DFT results

germanium(II) oxide (space group Pca21), ultrathin sheet, 2 layers | LAK | CBM depth below vacuum 2.75 eV
InAl2NAs2, film with its surfaces parallel to the (11-20) planes, about 8 Å thick (on the ordered crystal's own axes), with Sb for the outermost As | DFT-r2SCAN | CBM depth below vacuum 4.09 eV
yttrium indate (space group Pnma), (100) surface, 5.8 Å film | DFT-HSE06 | CBM depth below vacuum 3.22 eV
ScSe2 (space group P-1), ultrathin sheet, 1 layer | rVV10 | CBM depth below vacuum 4.63 eV
strontium tellurate (space group P2/c), (010) surface, 6.0 Å film | DFT-r2SCAN | CBM depth below vacuum 3.07 eV
Li2HfBr6 (space group P-31m), ultrathin sheet, 2 layers | rev-vdW-DF2 | CBM depth below vacuum 4.12 eV
WAlO4 (space group C2/m), (110) surface, 9.7 Å film | r2SCAN+rVV10 | CBM depth below vacuum 4.27 eV
cadmium metastannate (space group R3c), (11-20) surface, 5.5 Å film | r2SCAN+D3(BJ)-ATM | CBM depth below vacuum 4.88 eV
HfV2O6 (space group C2/m), (110) surface, 12.9 Å film | DFT-r2SCAN | CBM depth below vacuum 4.53 eV
Ti2VO6 (space group Pnnm), (100) surface, 4.7 Å film | DFT-r2SCAN | CBM depth below vacuum 5.37 eV
Al2PSb (space group R3m), (11-20) surface, 10.3 Å film | DFT (LDA) | CBM depth below vacuum 4.68 eV
C3A (space group I4/mmm), (101) surface, 7.2 Å film | DFT-r2SCAN | CBM depth below vacuum 1.80 eV
NbVO5 (space group P4/nmm), (100) surface, 10.2 Å film | optPBE-vdW | CBM depth below vacuum 5.52 eV
KRhSe2 (space group R3m), (11-20) surface, 5.7 Å film | mBEEF | CBM depth below vacuum 3.62 eV
TlAu3O6 (space group C2/m), ultrathin sheet, 1 layer | r2SCAN+D3(BJ) | CBM depth below vacuum 4.78 eV
Zn4O3S (space group I-42m), (100) surface, 9.6 Å film | DFT-PBEsol | CBM depth below vacuum 4.58 eV